Simulation summary

formula, space group, case, method, remark, phonon frequency f_50 at 50% of the accumulated κph [THz], phonon mean free path at 50% cumulative thermal conductivity [nm]
ZnInGaO4, R3m, "vacancy on O's site, ordered model, (3 Ga + 1 Zn)-coordinated O site, neutral, 1e20 defects/cm³, 300 K, relaxation-time approximation", r2SCAN + T-matrix and Boltzmann transport, "this method missed its lab check; the real, disordered material conducts heat much less well; a lower structure may have been missed; this charge state may not be the stable one", 1.5, 250